Q: What does SevenNet-l3i5 (machine-learned potential) give for CdIrF6 (space group R-3)?
A: The formation energy from the elements is -1.79 eV atom⁻¹.

Q: What does PBEsol give for Zn5Se4Te (space group R3m)?
A: The formation energy from the elements is -0.60 eV atom⁻¹.